{"formula": "LaZn2In (001) surface", "sg": "#51", "case": "15.3-Å-thick slab", "xc": "DFT-LDA", "computed bandgap energy [eV]": 0.00}
{"formula": "Hf2PbC MAX phase (11-20) surface", "case": "8.3-Å-thick slab", "xc": "HSE12s", "computed bandgap energy [eV]": 0.00}
{"formula": "HfNiGe2 (100) surface", "sg": "#129", "case": "5.7-Å-thick slab", "xc": "HSE", "computed bandgap energy [eV]": 0.00}
{"formula": "MgZnSSe (11-20) surface", "sg": "#160", "case": "8.0-Å-thick slab", "xc": "vdW-DF-cx", "computed bandgap energy [eV]": 2.81}